Calculated properties

We ran DFT (r2SCAN) on Ag₄Ga₂La₃ (C2/m, monoclinic) and found that its Re εr at 633 nm wavelength is -7.9 and its Im(ε) at 633 nm is 14. When Al₄IrPtY₂ (Amm2, orthorhombic) is calculated with DFT (r2SCAN), the plasma energy ħω_p is 3.90 eV, the root-mean-square Fermi velocity is 4.51 ×10⁵ m/s, the λ × ρ0 is 16.1 ×10⁻¹⁶ Ω m², the smallest principal plasma frequency is 3.11 eV, the maximum plasma frequency is 4.78 eV and the product of resistivity and electron mean free path along the most favourable axis is 11.2 ×10⁻¹⁶ Ω m². When ZrSi2 (P6222) is calculated with DFT (r2SCAN), the compression modulus is 136 GPa. When Cl₅Fr₂Ga (I4mm, tetragonal) is calculated with r2SCAN+rVV10, the energy above hull (E_hull) is 36 meV atom⁻¹, the ρ is 4.15 g/cm3 and the ΔHf (incl. SOC) is -1.899 eV/atom. We ran DFT (r2SCAN) on AcMoN₃ (C2/c, monoclinic) and found that its formation energy from the elements is -1.1 eV/atom. When CaYAgGe (F-43m) is calculated with DFT (r2SCAN), the shortest Ca–Ag distance is 3.12 Å, the shortest Ca–Ge distance is 3.12 Å and the shortest Y–Ag distance is 3.12 Å. When Co₅CuZr₆ (Immm, orthorhombic) is calculated with DFT (r2SCAN), the Zr 4d partial density of states at the Fermi level per eV per Zr atom is 0.70, the Co 3d partial density of states at the Fermi level per eV per Co atom is 0.21 and the Cu 3d partial density of states at the Fermi level per eV per Cu atom is 0.14. We ran r2SCAN+rVV10 on Br₆CdCs₂Cu (I4/mmm, tetragonal) and found that its mh (∥ ab) is 0.96 m_e and its c-axis hole mass mh,c is 1.1 m_e. We ran DFT (r2SCAN) on Pt₃Ti₃Zn₂ (Immm, orthorhombic) and found that its Ti 3d partial density of states at the Fermi level per eV per Ti atom is 0.75, its Pt 5d partial density of states at the Fermi level per eV per Pt atom is 0.16 and its Zn 3d partial density of states at the Fermi level per eV per Zn atom is 0.009. We ran DFT (r2SCAN) on InNiTi (P6₃/mmc, hexagonal) and found that its shortest Ti–Ni distance is 2.52 Å and its distance between nearest indium atoms is 2.84 Å. When hexagonal Pt₃Zr is calculated with DFT (r2SCAN), the reflectivity at 450 nm is 58 %, the reflectivity at 550 nm is 56 %, the reflectivity at 633 nm is 56 % and the reflectivity at 650 nm is 56 %. When IrTa₂Ti₂ (I4/mmm, tetragonal) is calculated with DFT (r2SCAN), the imaginary part of the dielectric constant due to interband transitions at 3 eV is 17 and the imaginary part of the dielectric constant due to interband transitions at 5 eV is 13. When Ca₂MgPd₂ (P4/mbm, tetragonal) is calculated with DFT (r2SCAN), the distance between nearest palladium atoms is 2.82 Å, the shortest Mg–Pd distance is 2.90 Å and the shortest Ca–Pd distance is 2.94 Å. When Cs₂O₇Pu₂ (C2/m, monoclinic) is calculated with r2SCAN+U, the zz component of the Cs electric-field-gradient tensor in its principal axis system is 3.68 ×10²¹ V/m², the EFG asymmetry parameter η at the Cs site is 0.23, the magnitude of e²qQ/h at the Cs site is 0.305 MHz and the highest nuclear quadrupole resonance frequency of cesium is 0.065 MHz. When GaN₄Zr₆ (Cmcm, orthorhombic) is calculated with DFT (r2SCAN), the modulus of rigidity (G) is 106 GPa, the Young modulus is 269 GPa, the Poisson's ratio is 0.27, the ρ is 7.10 g/cm3, the bulk modulus (K) is 194 GPa and the universal anisotropy is 0.22. We ran r2SCAN+rVV10 on TlBiSeS (R3m) and found that its Tl 6s orbital occupancy per atom is 1.9, its occupied Tl 6s band center relative to the valence band maximum is -4.82 eV, its Tl 6p orbital occupancy per atom is 1.0, its Bi 6s orbital occupancy per atom is 2.0, its occupied Bi 6s band center relative to the valence band maximum is -10.48 eV and its Bi 6p orbital occupancy per atom is 2.2. We ran DFT (r2SCAN) on AlCrMgS₄ (Imma, orthorhombic) and found that its average Bader volume of Mg is 6.3 Å^3, its average Bader volume of Al is 4.7 Å^3, its average Bader volume of Cr is 9.9 Å^3 and its average Bader volume of S is 27.7 Å^3. We ran DFT (r2SCAN) on BaIrZn₂ (Cmcm, orthorhombic) and found that its worst-axis resistivity scaling figure of merit ρ0 × λ is 28.4 ×10⁻¹⁶ Ω m². We ran r2SCAN+rVV10 on Ba6PN2I3 (C2/m) and found that its energy above hull (E_hull) is 17 meV atom⁻¹, its cohesive energy is 4.00 eV/atom, its ρ is 5.16 g/cm3 and its ΔHf (incl. SOC) is -1.422 eV/atom. We ran DFT (r2SCAN) on Li2Cr2O7·2H2O (C2/c) and found that its energy above hull (E_hull) is 0.0 meV atom⁻¹, its cohesive energy is 4.31 eV/atom and its ρ is 2.44 g/cm3. Experiment gives it a density of 2.27 g/cm³ (single crystal, direct density measurement). We ran r2SCAN+rVV10 on LiS₆Tl₃U₂ (C2/m, monoclinic) and found that its cell volume per atom is 26 Å3/atom. We ran DFT (r2SCAN) on Al₁₂CaO₂₇Si₄ (P-3, trigonal) and found that its conduction-band density-of-states effective mass is 0.46 m_e, its effective density of states in the conduction band at room temperature is 7.8e+18 cm^-3, its energy difference between the first and second conduction bands is 0.66 eV, its hole effective mass is 8.4 m_e, its mdh* is 18 m_e and its effective density of states in the valence band at room temperature is 1.9e+21 cm^-3. When Br₃CaRb (Pnma, orthorhombic) is calculated with r2SCAN+rVV10, the compression modulus is 23 GPa. When Ni₄Sb₂Sr (R-3m, rhombohedral) is calculated with DFT (r2SCAN), the formation energy from the elements is -0.4 eV/atom.